* Pt4Ni5 [#139]: BEEF-vdW net spin moment 0.52 μB per atom
* Cd3STe2 [Imm2], -3% biaxial strain in the (001) plane, other dimensions held: HSE06 computed minimum direct energy gap 1.262 eV
* KAuCdS2 [#13], uniaxially strained by +1% along [100], zero transverse strain: vdW-DF m_h* (harmonic average over directions) 0.985 m₀
* Sc2SiO [#166]: PBEsol V/N 14.4 Å^3/atom
* WMo2VSe8 [P3m1]: LDA (remark: doubtful: the smearing may have much effect on the result) density of electronic states g(E) within roughly 0.4 eV on either side of the Fermi level 0.234 states/eV per atom, spin polarisation near the Fermi level -3.59 %, maximum site-projected spin moment 0.515 μB
* KHSO3 [#2]: SCAN (remark: doubtful: it includes the strain energy of another functional's geometry) E_form -1.59 eV per atom
* InGa5P2Bi4 [P3m1]: N12 density of electronic states g(E) within roughly 0.4 eV on either side of the Fermi level 0.206 states/eV per atom
* Pb6SiGeO2 [#123]: SevenNet-l3i5 (machine-learned potential) V/N 26.4 Å^3/atom
* Sn2PbCdSe4 [Cmmm]: PET-OMat-S (machine-learned potential) (remark: without LO-TO splitting) highest-frequency Γ mode without LO–TO splitting 141 1/cm
* HfBi [#198]: HSE06 Poisson's ratio (Hill) 0.285, isotropic aggregate V_P 3.591 km s⁻¹, polycrystalline shear wave velocity 1.970 km s⁻¹, Debye temperature from elastic wave velocities 227.6 K
* TaMoAsP [Imm2]: MS-B86bl (remark: doubtful: it includes the strain energy of another functional's geometry) E_form -0.57 eV per atom
* C18H12N2Te2 [C2]: HSEsol effective mass of electrons 1.04 m₀